r²SCAN gives Li₂Pd (P6/mmm) a density ρ of 4.82 g/cm^3, a ΔE vs. competing phases of -23 meV atom⁻¹, an E_coh of 2.76 eV/atom and a DOS at EF of 0.23 per eV per atom.